Computed values

Formula	Space group	Method	Enthalpy of formation [eV per atom]
ordered AlP$_{0.5}$As$_{0.5}$	R3m, no. 160	PW91	-0.60
AuCu$_{2}$	P$\bar{3}$m1, no. 164	PBEsol	0.09